Nb4C3N in Pmm2 / DFT (PBE) / density of states within about 0.4 eV of the Fermi energy 0.659 states/eV per atom / energy relative to the Fmm2 ordering -0.345 meV/atom
NiAl2O4 in Fd-3m, uniaxial [110] strain of +0.75% / DFT (PBEsol) (remark: doubtful) / density of states within about 0.4 eV of the Fermi energy 0.414 states/eV per atom / spin polarization near the Fermi level -99.87 %
WReS4 in P21/m, pressure: 1 GPa / rev-vdW-DF2 / density of states within about 0.4 eV of the Fermi energy 0.328 states/eV per atom
Mn2RuPtAs2 in Pmn21 / optB88-vdW / density of states within about 0.4 eV of the Fermi energy 0.533 states/eV per atom / spin polarization near the Fermi level -16.73 % / largest atomic spin magnetic moment 3.221 Bohr magnetons
Pt6Si5 in P21/m, uniaxial [010] strain of -3% / DFT (PBEsol) / density of states within about 0.4 eV of the Fermi energy 0.158 states/eV per atom / energy difference ΔE with respect to the unstrained lattice 6.077 meV/atom / σ_uniaxial (tensile > 0) -4.250 GPa
TaW2MoS8 in Pmm2, +2.4% axial strain along [100] at fixed cross-section / GFN1-xTB (tight binding) / density of states within about 0.4 eV of the Fermi energy 0.289 states/eV per atom / energy difference ΔE with respect to the unstrained lattice 5.305 meV/atom / σ_uniaxial (tensile > 0) 3.875 GPa
TiRuPt2Si8 in Cmmm, pressure: 12 GPa / r2SCAN meta-GGA / density of states within about 0.4 eV of the Fermi energy 0.304 states/eV per atom
WVS3Se in P3m1, cell parameters taken from WMoS3Se / rVV10 / density of states within about 0.4 eV of the Fermi energy 0.247 states/eV per atom / spin polarization near the Fermi level -31.63 % / largest atomic spin magnetic moment 0.758 Bohr magnetons
ordered CoS0.5Se0.5 in P-4m2 / DFT-LDA / density of states within about 0.4 eV of the Fermi energy 0.991 states/eV per atom
MoAsI in Pnma, biaxially strained by +1% in the (001) plane, cell otherwise fixed / PBE+D3(BJ) / density of states within about 0.4 eV of the Fermi energy 0.605 states/eV per atom / energy difference ΔE with respect to the unstrained lattice 2.237 meV/atom / direction-averaged in-plane stress σ_ip (positive for tension) 1.549 GPa
Zr2Ti4NbN7 in R-3m / DFT-LDA / density of states within about 0.4 eV of the Fermi energy 0.404 states/eV per atom
Cu6FeGeS8 in F-43m / DFT (PBEsol) / density of states within about 0.4 eV of the Fermi energy 0.510 states/eV per atom / spin polarization near the Fermi level 7.29 % / largest atomic spin magnetic moment 2.490 Bohr magnetons